{"formula": "ErTlSe2", "sg": "R-3m", "xc": "r²SCAN", "remark": "doubtful: so small a gap may close between the k-points", "theoretical bandgap energy [eV]": 0.03}
{"formula": "Na2H4AlO4Cl", "sg": "P4/nmm", "case": "V_Cl^×, 48-atom host supercell, chemical potentials taken from the elemental phases", "xc": "PBEsol", "formation energy [eV]": 4.24}